{"formula": "CuAlO2", "sg": "P3m1", "xc": "HSE06 hybrid DFT", "calculated VBM–CBM gap [eV]": 0.00}
{"formula": "SnPbGeSi", "sg": "Pmm2", "case": "superlattice with 1/1 periodicity", "xc": "GGA-PBEsol", "density of electronic states g(E) within roughly 0.4 eV on either side of the Fermi level [states/eV per atom]": 0.094}
{"formula": "ordered Mg0.25Cd0.25Zn0.5O", "sg": "P4/mmm", "case": "superlattice with 1/1 periodicity", "xc": "SevenNet-l3i5 (machine-learned potential)", "formation energy per atom [eV per atom]": -1.51}
{"formula": "Ti2PdPtGeSi", "sg": "P-4m2", "case": "2 + 2 superlattice", "xc": "revTPSS", "remark": "doubtful", "me* [m_e]": 1.09}
{"formula": "ordered PtGe0.5Si0.5", "sg": "Pmn2_1", "xc": "GGA-PBEsol", "remark": "doubtful: it includes the strain energy of another functional's geometry", "formation energy per atom [eV per atom]": -0.56}
{"formula": "In2PSb", "sg": "R3m", "xc": "SevenNet-0 (machine-learned potential)", "formation energy per atom [eV per atom]": -0.12}
{"formula": "ordered LiTa0.5Nb0.5O3", "sg": "R3", "case": "superlattice with 2/2 periodicity", "xc": "GGA-PBEsol", "ρ_calc [g cm⁻³]": 6.062, "average nearest-neighbour interatomic distance [angstrom]": 1.932, "unit-cell parameter a [angstrom]": 5.138, "c-axis lattice parameter [angstrom]": 27.58, "mean Nb–neighbor distance (6 nearest neighbors) [angstrom]": 1.991, "mean Ta–neighbor distance (6 nearest neighbors) [angstrom]": 1.994}
{"formula": "ordered Zr0.5Ti0.5CrN2", "sg": "P4/mmm", "case": "superlattice with 1/1 periodicity", "xc": "GGA-PBE", "ρ_calc [g cm⁻³]": 6.142, "average nearest-neighbour interatomic distance [angstrom]": 2.088, "unit-cell parameter a [angstrom]": 3.071, "c-axis lattice parameter [angstrom]": 8.572, "mean Ti–neighbor distance (6 nearest neighbors) [angstrom]": 2.136, "mean Zr–neighbor distance (6 nearest neighbors) [angstrom]": 2.188}
{"formula": "Ta2NbCN2", "sg": "Amm2", "xc": "PET-MAD-S 1.6 (machine-learned potential)", "formation energy per atom [eV per atom]": -1.02}
{"formula": "FePtPdNi", "sg": "Pmmm", "xc": "GGA-PBE", "unit-cell parameter a [angstrom]": 3.671, "lattice constant b [angstrom]": 3.847, "c-axis lattice parameter [angstrom]": 3.872, "ρ_calc [g cm⁻³]": 12.63, "average nearest-neighbour interatomic distance [angstrom]": 2.659, "mean Fe–neighbor distance (12 nearest neighbors) [angstrom]": 2.685}
{"formula": "TaMoSe4", "sg": "P-6m2", "xc": "SCAN", "calculated VBM–CBM gap [eV]": 0.00}
{"formula": "HfTiV2C2N2", "sg": "P4/mmm", "case": "1 + 1 superlattice", "xc": "GGA-PBE", "density of electronic states g(E) within roughly 0.4 eV on either side of the Fermi level [states/eV per atom]": 0.568}
{"formula": "In4N2SbAs", "sg": "Pmm2", "case": "1 + 1 superlattice", "xc": "MACE-MPA-0 (machine-learned potential)", "modulus of rigidity (Hill average) [GPa]": 16.59, "isotropic Young's modulus in the Voigt–Reuss–Hill (VRH) scheme [GPa]": 45.99, "Poisson's ratio (Hill)": 0.386, "longitudinal sound velocity vl (polycrystalline) [km/s]": 3.805, "S-wave velocity of the polycrystalline material [km/s]": 1.638, "Debye temperature from elastic constants [K]": 193.8}
{"formula": "SiSe2", "sg": "I-42d", "xc": "PW91", "remark": "doubtful", "hole conductivity effective mass (directional harmonic mean) [m_e]": 0.491}
{"formula": "WSiGe", "sg": "Cmme", "case": "superlattice with 2/2 periodicity", "xc": "PET-MAD-S 1.6 (machine-learned potential)", "formation energy per atom [eV per atom]": -0.06}
{"formula": "Ba2CoAgAs2", "sg": "Pmm2", "xc": "GGA-PBEsol", "volume per atom [Å^3/atom]": 25.3}